Simulation summary

crystal, symmetry, case, theory, remark, result
rutile germania, "P4_2/mnm, No. 136", "Hg atom occupying a Ge lattice site (Hg_Ge), charge -1, spin 1/2, about D2h symmetry, nucleus: O with 2 Ge at 1.78 Å and 1 Hg at 2.15 Å, 2.15 Å from the atom with the most spin, mean of 2 alike", r²SCAN on HSE06 geometries, -, ¹⁷O nuclear quadrupole coupling e²Qq/h 6.67 MHz; net spin within the atom's Voronoi cell -0.007 electrons
wurtzite AlN with Mg on 8.33% of the cation sites and Ti on 8.33% of the cation sites, -, "(0001) film at -2% biaxial strain, one quasi-random Al40Mg4Ti4N48 cell, uniform polarization reversal through the layered hexagonal structure", r2SCAN, the same calculation in r2SCAN+rVV10 missed its lab check; real films switch at far lower fields, "intrinsic coercive field from max. dE/dP along the path, forward switching 39.2 MV/cm; backward-switching intrinsic Ec, from the steepest gradient of the energy–polarization path 38.0 MV/cm"
ZB gallium(III) arsenide, -, "vacancy–Mg complex (Va_As–Mg_Ga), energetically preferred configuration in each charge state", DD-r²SCAN, -, "algebraically smallest eigenvalue of Pij, the elastic dipole tensor, in the -1 charge state with EF at the valence-band edge (positive if the crystal expands) -11.0 eV; intermediate principal component of the defect elastic dipole in charge state -1, Fermi energy at the valence-band maximum, positive for a defect that expands the host -10.4 eV; P_max(q = -1, EF = E_VBM), largest eigenvalue of the elastic dipole tensor (positive = expansion) -1.7 eV"
amorphous AlOF, -, "ligand transfer F* + Zn(C2H5)2 → C2H5* + ZnF(C2H5), which hands C2H5 to a top Al atom (originally bonded to 4 F and 2 O), surface unit cell of 1.39 nm²", r²SCAN+rVV10, one site of one small amorphous model; the ligand ends on another atom; the starting site has a lower form, ZPE(separated products) − ZPE(separated reactants) -0.02 eV
carbon-depositing step CHC* → CH* + C* on aluminum-terminated NiAl(100), -, -, harmonic transition-state theory on rev-vdW-DF2, this method missed its lab check on barriers, base-10 logarithm of the forward reaction rate constant in s⁻¹ at 200 °C -2.8; base-10 logarithm of the forward reaction rate constant in s⁻¹ at 300 °C -0.1; base-10 logarithm of the forward reaction rate constant in s⁻¹ at 400 °C 1.9; log10 of the reverse reaction rate per site in s⁻¹ at unit coverages and 300 °C -6.9
m-zirconium dioxide, -, "F–Nb complex (F_i–Nb_Zr), charge -2, spin 1, about C1 symmetry, nucleus: F with 3 Zr at 2.20 to 2.40 Å and 5 O at 2.30 to 2.53 Å, part of the defect, 3.28 Å from the atom with the most spin", PBEsol on HSE06 geometries, in a test radical the isotropic part was over 25% off the all-electron value, isotropic ¹⁹F hyperfine coupling constant 3.35 MHz; anisotropic ¹⁹F hyperfine constant b (A∥ = a + 2b) 2.50 MHz
diffusion of the pair of substitutional Al and a vacancy on Si sites in bulk fluorite NiSi2, -, -, r2SCAN, not checked against measurements, activation energy for migration 1.44 eV
reactant complex for gas-phase abstraction from TiF4 by GeH3 to give TiF3 and GeH3F, -, 2S+1 = 2, PW6B95-D3(BJ)//ωB97X-D3(BJ), not checked against measurements, ΔH_298 with respect to the isolated reactants -8.6 kJ/mol
gas-phase ligand exchange Mo((CH3)3CN)2(N(CH3)2)2 + SiH2Cl2 → Mo((CH3)3CN)2(N(CH3)2)Cl + SiH2ClN(CH3)2, -, -, ωB97M-V//ωB97X-D3(BJ), -, Eckart tunneling correction factor for the highest transition state at 100 °C 1; Eckart tunneling correction factor for the highest transition state at 200 °C 1; Eckart tunneling correction factor for the highest transition state at 300 °C 1; Eckart tunneling correction factor for the highest transition state at 400 °C 1
vacant As site near the boundary between HfO2 and GaAs(110), -, "GaAs side of interface 1 (upper (110) face, against HfO2), 0.9 Å deep, coordinated by 3 Ga + 1 Hf", HSE06, one site in one model; includes a wider rearrangement of the stack; not converged with the cell's size; this method missed its lab check; includes rebonding, "mass-weighted atomic displacement on charge capture or emission, ΔQ (+1/-1) 20.3 amu^½ Å"
molybdenum monocarbide, "P-6m2, No. 187", "Ge atom occupying a C lattice site (Ge_C), rich limits from the elemental reference phases or the onset of spontaneous vacancy formation, neglecting secondary compound phases", RPBE on r²SCAN geometries, not checked against measurements, "Ge impurity formation energy in the Mo-rich limit, referenced to bulk Ge 3.48 eV; Ge impurity formation energy in the C-rich limit, referenced to bulk Ge 3.85 eV"
aqueous [WO2(C6H4O2)2]²⁻, -, "distorted octahedral, singlet, ligand bound by 4 phenolic O; ligand, in any protonation state: catecholate", B3LYP-D4/C-PCM with no outer waters, -, zero-point energy 472.4 kJ/mol; CN(W) 6